GaAs, Ga on the As site paired with C on the As site, charge +1, Cs symmetry; PBEsol at r²SCAN's lattice (remark: the structure may be metastable in r2SCAN; the ground state's spin is unsure); average C–Ga bond length (4 bonds of the defect C, 64-site supercell, single k-point) 2.028 angstrom